V-substituted β-Ga$_{2}$O$_{3}$ (C2/m, V on Ga sites, V/(V+Ga) = 4.17 at.%, 1.6×10²¹ cm⁻³), periodic array of neutral dopants, site beside 6 O, at the undoped r2SCAN lattice, site symmetry m, no spin-orbit coupling / HSE06 on r2SCAN geometries (remark: not checked against measurements) / V-projected weight of the conduction-band edge 0.7 % / exchange splitting of the conduction band minimum (minority minus majority spin) 0.011 eV